Calculated properties

body-centered cubic Sn / GFN1-xTB (tight binding) / energy relative to the β-Sn phase -482.1 meV per atom
Si / PBE / energy relative to the β-Sn phase -290.1 meV per atom